First-principles data

According to B3LYP-D4/C-PCM with no outer waters, [B(C4H4O6)(OH)] in aqueous solution (trigonal planar, singlet, ligand bound by 2 alcohol O, protonated at carboxyl O ×2; ligand, in any protonation state: L-tartrate) has a highest harmonic wavenumber of 3802 cm-1. At the B3LYP-D4/C-PCM with no outer waters level, [TiF6]³⁻(aq) (octahedral, doublet) shows a highest harmonic wavenumber of 467 cm-1. At the B3LYP-D4/C-PCM with no outer waters level, [Si(C6H5O2)(OH)3] in aqueous solution (tetrahedral, singlet, ligand bound by 1 phenolic O, protonated at phenolic O; ligand, in any protonation state: catecholate) shows a highest harmonic wavenumber of 3816 cm-1. According to B3LYP-D4/C-PCM with no outer waters, [RuF(H2O)5]+ (solvent: water) (octahedral, singlet) has a highest harmonic wavenumber of 3809 cm-1.